| Crystal | Symmetry | Method | V/N [Å^3/atom] |
|---|---|---|---|
| Sr<sub>2</sub>Mg<sub>2</sub>Ag<sub>4</sub>AlIn<sub>3</sub> | Cm, #8 | HSE06 | 25 |